DFT results

Mo4TiS8Se2, neutral Ti-on-Mo antisite (Ti(Mo)) (site 2 of 4) in a sheet, 30-atom supercell, referenced to the pure elements; r²SCAN+SOC (remark: doubtful: it includes the strain energy of another functional's geometry); energy of formation: -0.87 eV